trigonal ZnCdO2 (P3m1), neutral V_Cd center (site 1 of 3), 36-atom cell, from the pure elements
functional: r²SCAN
formation enthalpy: 5.11 eV

AgCr4AlS8 (F-43m), neutral Al-on-Cr antisite, 28-atom cell, from the pure elements
functional: SCAN+rVV10
remark: not the ground state; doubtful: it includes the strain energy of another functional's geometry
formation enthalpy: -0.47 eV

hexagonal InAg2 (P-6m2), neutral V_In center (site 3 of 3), 48-atom cell, Ag-rich
functional: LDA
remark: doubtful: it includes the strain energy of another functional's geometry
formation enthalpy: 1.19 eV

Zr3Se4Te2, neutral V_Se center (site 1 of 2) in a sheet, 27-atom cell, from the pure elements
functional: r2SCAN+D3(BJ)-ATM+SOC
remark: doubtful: it includes the strain energy of another functional's geometry
formation enthalpy: 3.34 eV

tetragonal cadmium silicon arsenide (CdSiAs2) (P-4m2), neutral Cd_As center, 32-atom cell, from the pure elements
functional: vdW-DF3-opt1
remark: doubtful: it includes the strain energy of another functional's geometry
formation enthalpy: 0.83 eV

monoclinic Cu3Pt2 (C2/m), neutral B_i center, 30-atom cell, Pt-rich
functional: PBEsol
formation enthalpy: 0.60 eV

hexagonal InTi3N2 (P6_3/mmc), neutral H_i center, 48-atom cell, from the pure elements
functional: r²SCAN
formation enthalpy: 0.51 eV

orthorhombic TaLa2N3O (Immm), neutral Ta_i center, 35-atom cell, from the pure elements
functional: PBEsol
formation enthalpy: 3.13 eV

Hf2Ta3NbC6 (P-1), neutral Ta-on-Hf antisite, 24-atom cell, from the pure elements
functional: r2SCAN+SOC
formation enthalpy: 0.99 eV

La8Ir3PdAu4 (R-3m), neutral Pd-on-Au antisite (site 1 of 2), 32-atom cell, from the pure elements
functional: HSE06
remark: doubtful: it includes the strain energy of another functional's geometry
formation enthalpy: -0.24 eV

tetragonal Mo5Ta3 (I4mm), neutral V_Mo center (site 4 of 4), 32-atom cell, Mo-rich
functional: PBEsol
formation enthalpy: 4.16 eV

rhombohedral GaCr3Zn2Se8 (R-3m), neutral Ga_Cr center, 28-atom cell, from the pure elements
functional: MACE-MPA-0 (machine-learned potential)
remark: not the ground state
formation enthalpy: 0.35 eV

Ir2Ga (P2/m), neutral Ir vacancy (next to 2 Ga and 10 Ir), 24-atom cell, Ga-rich
functional: rev-vdW-DF2
remark: doubtful: it includes the strain energy of another functional's geometry
formation enthalpy: 1.42 eV

hexagonal W3NbS6Se2 (P-6m2), neutral W_i center, 36-atom cell, from the pure elements
functional: rVV10
formation enthalpy: 2.25 eV

orthorhombic Nb2Ta (Cmmm), neutral Ta_Nb center (next to 8 Nb), 24-atom cell, Ta-rich
functional: PET-OMAD-S (machine-learned potential)
formation enthalpy: 0.01 eV

rhombohedral NiPtTi2Si2 (R3m), neutral V_Si center (4-fold site), 24-atom cell, from the pure elements
functional: HSE06
remark: doubtful: it includes the strain energy of another functional's geometry
formation enthalpy: 4.32 eV